Computed values

GFN1-xTB (tight binding) gives MnP-type NiSi (space group Pnma) (-1.2% uniaxial strain along [001]) (remark: doubtful: it relaxed to a cell whose proportions differ from the given one's by over 8%) a lowest optical phonon at the zone centre (negative if imaginary) of 72.81 cm⁻¹.
PBEsol+D3 predicts that tetragonal ordered CdS0.5Se0.5 (space group P-4m2) has a lowest optical phonon at the zone centre (negative if imaginary) of 41.27 cm⁻¹.
rigid-ion Morse (force field) predicts that cassiterite (tin dioxide) (-1.5% uniaxial strain along [001]) has a lowest optical phonon at the zone centre (negative if imaginary) of 170.4 cm⁻¹.
PET-OMAD-S (machine-learned potential) predicts that tetragonal Mg2HgSeTe2 (space group I-4m2) has a lowest optical phonon at the zone centre (negative if imaginary) of 22.54 cm⁻¹.
DFT-LDA predicts that tetragonal Cs2GeBrI5 (space group I4mm) has a lowest optical phonon at the zone centre (negative if imaginary) of 16.87 cm⁻¹.
PET-OMat-S (machine-learned potential) gives rhombohedral intermetallic CoAg2Cu (space group R3m) a lowest optical phonon at the zone centre (negative if imaginary) of 53.45 cm⁻¹.
DFT (PBEsol) predicts that cubic tin nitride (space group I-43d) has a lowest optical phonon at the zone centre (negative if imaginary) of 73.99 cm⁻¹.
DFT (PBE) gives vacancy-ordered double perovskite cesium hexachlorostannate a lowest optical phonon at the zone centre (negative if imaginary) of 37.10 cm⁻¹.
PBE+U gives trigonal CsAu3O2 (cesium gold oxide) (space group P-3m1) a lowest optical phonon at the zone centre (negative if imaginary) of 20.69 cm⁻¹.
PET-OMat-S (machine-learned potential) gives an atomically thin sheet of GeSSe (+3% biaxial strain in its plane) a lowest optical phonon at the zone centre (negative if imaginary) of 125.7 cm⁻¹.
PET-OMAD-S (machine-learned potential) gives WNbSi4 (space group Cmme) a lowest optical phonon at the zone centre (negative if imaginary) of 117.1 cm⁻¹.
PET-OMAD-S (machine-learned potential) gives hexagonal Zr3Sn3N8 (zirconium tin nitride) (space group P-6) a lowest optical phonon at the zone centre (negative if imaginary) of -253.9 cm⁻¹.